crystal & system & functional & result \\
\hline
first intermediate in the aqueous cleavage of the Ge-N bond of GeF3-NHGe(OH)3 (a cluster model of the oxidised surface of a nitride of Ge) by water & 3 further explicit waters, in pure water, associative path; at this point: adduct & B3LYP-D4/C-PCM & r(Ge–N_leaving) 1.814 Å; Ge-O bond length (entering group) 1.963 Å; angle of the new bond relative to the bond to the leaving group 97 degrees \\
fourth transition state in the aqueous cleavage of the Ge-N bond of GeF3-NHGe(OH)3 (a cluster model of the oxidised surface of a nitride of Ge) by H3PO4 & 3 further explicit waters, etchant at 1 mol/L, associative path; at this point: H transfer & B3LYP-D4/C-PCM & r(Ge–N_leaving) 2.036 Å; imag. freq. (abs. value) 518 cm⁻¹ \\